| formula | symmetry | case | method | remark | surface formation energy [J m⁻²] |
|---|---|---|---|---|---|
| Sc2TiNbGe2 | P-4m2 | (001) surface, 14.6 Å film | r2SCAN | - | 1.0 |
| CaNiAl | Pbcm | (010) face, 15.0-Å-thick slab | PBEsol | - | 1.5 |
| Rh3Ga | Pm-3m | (111) face, 8.8-Å-thick slab | LDA | - | 1.9 |
| Pd3AuSb8 | R-3 | (0001) face, 3.8-Å-thick slab | HSE06 | doubtful: it includes the strain energy of another functional's geometry | 0.4 |
| calcium orthostannate | Pbam | (100) face, 14.3-Å-thick slab | HSE12s | doubtful: it includes the strain energy of another functional's geometry | 1.7 |
| NaHgSe | C2/m | (010) face, 13.4-Å-thick slab | r2SCAN+SOC | doubtful: it includes the strain energy of another functional's geometry | 0.2 |
| SrMg2InGe | I4mm | (100) face, 6.8-Å-thick slab | PET-OMat-S (machine-learned potential) | - | 0.7 |
| CoCu | R-3m | (0001) face, 16.4-Å-thick slab | MEAM (force field) | - | 1.2 |
| Mg4Y3Cu2 | C2/m | (100) surface, 7.7 Å film | LDA | doubtful: it includes the strain energy of another functional's geometry | 1.0 |
| CrFeSi | F-43m | (110) face, 16.8-Å-thick slab | LDA | doubtful: it includes the strain energy of another functional's geometry | 3.1 |
| CdSbO2Cl | P21/m | (010) surface, 12.0 Å film | PBEsol | - | 0.5 |
| ordered BaSe0.5Te0.5 | P4/mmm | (110) face, 6.8-Å-thick slab | optB86b-vdW | doubtful: it includes the strain energy of another functional's geometry | 0.4 |
| YTe2 | P4/nmm | (100) face, 6.6-Å-thick slab | HSE06 | doubtful: it includes the strain energy of another functional's geometry | 0.7 |
| CrB-type YGe | Cmcm | (100) surface, 8.5 Å film | PBEsol | - | 1.7 |
| Rb | I4/mmm | (001) surface, 10.7 Å film | WC | - | 0.2 |
| RhTeS2 | R-3m | (11-20) surface, 10.6 Å film | BEEF-vdW | doubtful: it includes the strain energy of another functional's geometry | 0.7 |